According to r2SCAN, Ta2NbWRu2 (Cmmm) (-3% uniaxial strain along [001]) has a longest Ru bond length in the first coordination shell of 3.250 Å and an average lateral strain of 0.983 %.

According to r2SCAN, Sr2Ru2NiIrAs4 (C222) has a longest Ru bond length in the first coordination shell of 2.413 Å.